Computed values

PET-OMAD-S (machine-learned potential) run on Ge1 Zr1 (P2_1/m) finished: mean atomic volume = 18.3 Å³/atom
PBEsol run on Cs2 H6 In1 Na1 (Fm-3m), external pressure of 4.5 GPa finished: mean atomic volume = 14.5 Å³/atom